Simulation summary

## Rb₂ScSi₄O₁₀F in #87
DFT-r2SCAN results
shear modulus: 43.5 GPa
E-modulus: 111 GPa
Poisson's ratio: 0.27
calculated density: 3.17 g cm⁻³
bulk modulus (K): 79.6 GPa
universal anisotropy index A^U: 1.2

## CoMn₄O₈ in #12
r2SCAN+U results
shear modulus: 60.0 GPa
E-modulus: 152 GPa
Poisson's ratio: 0.27
calculated density: 4.61 g cm⁻³
bulk modulus (K): 95.8 GPa
universal anisotropy index A^U: 2.2

## CrGeNbO₆ in #102
r2SCAN+U results
shear modulus: 118 GPa
E-modulus: 303 GPa
Poisson's ratio: 0.28
calculated density: 5.58 g cm⁻³
bulk modulus (K): 231 GPa
universal anisotropy index A^U: 1.3

## PrNi₂Ge₂ in #139
DFT-r2SCAN results
shear modulus: 53.5 GPa
E-modulus: 140 GPa
Poisson's ratio: 0.31
calculated density: 7.93 g cm⁻³
bulk modulus (K): 120 GPa
universal anisotropy index A^U: 0.22

## FeGa(BO₃)₂ in #148
r2SCAN+U results
shear modulus: 110 GPa
E-modulus: 280 GPa
Poisson's ratio: 0.27
calculated density: 4.59 g cm⁻³
bulk modulus (K): 199 GPa
universal anisotropy index A^U: 0.47

## ZnInON in #26
DFT-r2SCAN results
shear modulus: 45.2 GPa
E-modulus: 122 GPa
Poisson's ratio: 0.35
calculated density: 6.38 g cm⁻³
bulk modulus (K): 135 GPa
universal anisotropy index A^U: 0.12

## MnCrO₄ in #63
r2SCAN+U results
shear modulus: 39.6 GPa
E-modulus: 98.2 GPa
Poisson's ratio: 0.24
calculated density: 3.74 g cm⁻³
bulk modulus (K): 57.0 GPa
universal anisotropy index A^U: 0.48

## Ti3Ir2Ge3 in P-62m
DFT-r2SCAN results
shear modulus: 86.5 GPa
E-modulus: 221 GPa
Poisson's ratio: 0.28
calculated density: 9.76 g cm⁻³
bulk modulus (K): 164 GPa
universal anisotropy index A^U: 0.04